{"compound": "elementary step Al(N(CH3)2)Cl2* ⟶ AlCl2* + N(CH3)2* on Al/Ir-terminated IrAl(110)", "method": "r2SCAN+rVV10//rev-vdW-DF2", "remark": "the same calculation in rev-vdW-DF2 missed its lab check", "activation barrier from the adsorbed reactant [eV]": 0.83, "energy of the transition state relative to the gas-phase reactant [eV]": -2.00}
{"compound": "interstitial fluorine in a monoclinic ZrO2(010) stack between TiN(001) electrodes, enriched by 5.5 O per nm²", "system": "2.1 Å from the electrode's outer plane at interface 1, 9.2×10¹³ per cm²", "method": "DFT (r2SCAN)", "remark": "one site in one model; includes a wider rearrangement of the stack; not checked against measurements", "formation energy at the electrode's Fermi level (against F2 molecules) [eV]": -3.07}
{"compound": "hcp Ru", "space_group": "P63/mmc", "system": "r2SCAN structure", "method": "r2SCAN + SOC", "ballistic conductance per area (across the (0001) plane) [×10¹⁵ S/m²]": 1.66, "ballistic conductance per area (across the (10-10) plane) [×10¹⁵ S/m²]": 1.41, "ballistic conductance per area (across the (11-20) plane) [×10¹⁵ S/m²]": 1.46, "ballistic conductance per area (across the (10-11) plane) [×10¹⁵ S/m²]": 1.61}
{"compound": "amorphous SiO2 with a surface OH density of 4.1 nm⁻²", "system": "band of the rock of CH3 bonded to C (mixed with the N-C stretch of CH2 bonded to C and N; the 3rd highest in wavenumber of 4 such; 2 modes per cell) at the reacting site after the step O-H* + Hf(NEtMe)4 → O-Hf(NEtMe)3* + HNEtMe, 1.5 nm² cell", "method": "r2SCAN+rVV10", "remark": "one small patch, and a learned potential made the glass; the product may have lower forms", "share of the named motion in the band [%]": 28}